Simulation summary

At the ωB97M-V//ωB97X-D3(BJ) level, gaseous BCl2(OPh) (name: dichloro(phenoxy)borane) shows a B 2p character of the excess-electron orbital in the relaxed anion of 38 %, a B 2s character of the excess-electron orbital in the relaxed anion of 19 %, a Cl 3p character of the excess-electron orbital in the relaxed anion of 18 %, an O 2p character of the excess-electron orbital in the relaxed anion of 6 %, a C 2p character of the excess-electron orbital in the relaxed anion of 5 % and a share of the attached electron's orbital in the relaxed anion not accounted for by the isolated atoms' occupied shells of 14 %. At the ωB97M-V//ωB97X-D3(BJ) level, gaseous BH(NEt2) (name: (diethylamido)hydridoboron) (remark: the ion is at best metastable) shows a B 2p character of the excess-electron orbital in the relaxed anion of 64 %, a B 2s character of the excess-electron orbital in the relaxed anion of 23 %, a share of the attached electron's orbital in the relaxed anion not accounted for by the isolated atoms' occupied shells of 6 % and a √⟨r²⟩ of the excess-electron orbital at the anion's equilibrium structure of 1.9 Å. According to ωB97M-V//ωB97X-D3(BJ), gaseous BMe2I (name: iododimethylborane) (remark: the ion is at best metastable) has a B 2p character of the excess-electron orbital in the relaxed anion of 53 %, a H 1s character of the excess-electron orbital in the relaxed anion of 13 %, a B 2s character of the excess-electron orbital in the relaxed anion of 10 %, an I 5p character of the excess-electron orbital in the relaxed anion of 8 %, a share of the attached electron's orbital in the relaxed anion not accounted for by the isolated atoms' occupied shells of 13 % and a √⟨r²⟩ of the excess-electron orbital at the anion's equilibrium structure of 2.1 Å. According to ωB97M-V//ωB97X-D3(BJ), gaseous BBr3 (name: boron tribromide) has a B 2p character of the excess-electron orbital in the relaxed anion of 38 %, a Br 4p character of the excess-electron orbital in the relaxed anion of 30 %, a B 2s character of the excess-electron orbital in the relaxed anion of 18 %, a share of the attached electron's orbital in the relaxed anion not accounted for by the isolated atoms' occupied shells of 14 % and a √⟨r²⟩ of the excess-electron orbital at the anion's equilibrium structure of 2.0 Å. According to ωB97M-V//ωB97X-D3(BJ), gaseous BHEt (name: ethylhydridoboron) (remark: a ground state's spin is unsure) has a B 2p character of the excess-electron orbital in the relaxed anion of 59 %, a B 2s character of the excess-electron orbital in the relaxed anion of 21 %, a H 1s character of the excess-electron orbital in the relaxed anion of 8 %, a share of the attached electron's orbital in the relaxed anion not accounted for by the isolated atoms' occupied shells of 10 % and a √⟨r²⟩ of the excess-electron orbital at the anion's equilibrium structure of 2.0 Å. According to ωB97M-V//ωB97X-D3(BJ), gaseous BCl2Br (name: bromodichloroborane) has a B 2p character of the excess-electron orbital in the relaxed anion of 38 %, a B 2s character of the excess-electron orbital in the relaxed anion of 18 %, a Cl 3p character of the excess-electron orbital in the relaxed anion of 18 %, a Br 4p character of the excess-electron orbital in the relaxed anion of 10 %, a share of the attached electron's orbital in the relaxed anion not accounted for by the isolated atoms' occupied shells of 15 % and a √⟨r²⟩ of the excess-electron orbital at the anion's equilibrium structure of 1.9 Å.